First-principles data

1. polar o-HfO2 with 12.5% of the cations replaced by Lu and 3.12% of the O sites left vacant as compensation, fully relaxed, single Hf28Lu4O62 SQS: r²SCAN+rVV10 average Born effective charge of Lu 3.85 e, average Born effective charge of Hf 5.13 e, average Born effective charge of O -2.57 e